Computed values

Q: What does DFT (r2SCAN) give for Fe2Ni (Cmcm, orthorhombic)?
A: The interband ε_2 averaged over 800–2500 nm is 27.

Task: estimate the DFT (r2SCAN) result for Mg2Ir2Zn (Immm).
Answer: total magnetic moment per atom 0.0 μB/atom

Q: What does r2SCAN+rVV10 give for C14H10BrF3O4 (P-1, triclinic)?
A: The mean C Bader volume is 8.5 Å3, the mean H Bader volume is 6.3 Å3, the mean O Bader volume is 16.0 Å3, the mean Br Bader volume is 36.5 Å3 and the mean F Bader volume is 14.7 Å3.

Q: What does r2SCAN+rVV10 give for the 121Sb nuclear gamma resonance (NGR) spectrum of GeLa8Sb5 (I-4, tetragonal)?
A: The average isomer shift relative to InSb is 1.26 mm/s.